compound; symmetry; experiment; theory; heat of formation [eV atom⁻¹]
diniobium trioxide; P4; -; r²SCAN; -2.51
Ni2MoS5; P21/m; -; r2SCAN+rVV10; -0.59
Nb3SbH; P42/mmc; -; r²SCAN; -0.32
tetragonal LiErO2; -; -; r²SCAN; -3.22
CoMnO2(BO3); P21/c; -; r2SCAN+U; -1.84
Mg4SnO5; I4/mmm; -; r2SCAN+rVV10; -2.66
Sr2Cu2IrO5; P-1; -; r²SCAN; -1.59
Cs2Mg2Be3F12; P213; -; r²SCAN; -3.57
K5Fe7O13; F23; -; r2SCAN+U; -1.69
Ta3Al3Bi4; Cm; -; r2SCAN+rVV10; -0.11
NiSc2SbO6; R3; -; r2SCAN+U+rVV10; -2.67
aluminium orthophosphate; P21; AlPO4 (phase not stated): formation enthalpy -1733.8 kJ/mol (single crystal, 298 K); r²SCAN; -2.85
FeScSe3; C2/m; -; r2SCAN+rVV10; -1.08
AgTlGe2As4; I-4; -; r2SCAN+rVV10; 0.03
CoSn2O2F3; P21/c; -; r2SCAN+U+rVV10; -2.05
Mn2IrPd; I4/mmm; -; r²SCAN; -0.33
Sn2GeO6; P21212; -; r2SCAN+rVV10; -1.93
MnOs2O6; P42/mnm; -; r2SCAN+U; -1.45
Zn3Si5P6; R3; -; LAK; -0.37
BaSr3Pt5; Pbcm; -; r²SCAN; -0.92
Al2O2(CO3); Pbam; -; r2SCAN+rVV10; -2.47
B1 barium monotelluride; -; formation enthalpy -269.6 kJ/mol; r2SCAN+rVV10; -2.11
CrSi4O11; P1; -; r2SCAN+U+rVV10; -2.64
AgGa4GeSb3; P-43m; -; r2SCAN+D4; -0.04